DFT results

r2SCAN ΔSCF gives a Zn atom (neighbours O at 1.87, 1.89 and 1.91 Å; nearest metal Ga at 2.98 Å; 2.7 Å from the defect) at an O vacancy (charge +2; the missing O was bonded to 1 In, 2 Ga and 1 Zn; nearest metals Ga at 2.2 Å, Ga at 2.2 Å, In at 2.3 Å, Zn at 2.7 Å and In at 3.3 Å) in amorphous InGaZnO4 (remark: not checked against measurements; a learned potential made the glass; without the cell's charged background, about 0.2 eV higher per unit of positive charge) a Zn 2p core-level shift (CLS) from the mean Zn binding energy in the pristine film of 0.69 eV.